{"formula": "Sr₂CrTiO₆", "sg": "Fm3̄m", "xc": "LDA", "density of states within about 0.2 eV of the Fermi energy [states/eV per atom]": 0.352, "spin polarisation of the electronic states near the Fermi level [%]": 99.70, "largest atomic spin magnetic moment [Bohr magnetons]": 1.764}
{"formula": "Ta₄Nb₃C₇", "sg": "R3m", "case": "-1% biaxial strain parallel to (0001)", "xc": "PET-OMat-S (machine-learned potential)", "volume [Å^3/atom]": 11.2}
{"formula": "K₆TaNbO₁₆", "sg": "C2", "xc": "MACE-MPA-0+D3(BJ) (machine-learned potential)", "volume [Å^3/atom]": 15.7}
{"formula": "SnSiC2", "sg": "P-4m2", "case": "+3% biaxial strain in the (110) plane", "xc": "PBEsol", "cell length a [Å]": 3.313, "length of lattice vector c [Å]": 4.861, "theoretical density [g/cm^3]": 5.326, "average nearest-neighbor distance [Å]": 2.005, "minimum distance from Si to its nearest neighbors [Å]": 1.949, "maximum distance from Si to its first-shell neighbors [Å]": 1.949}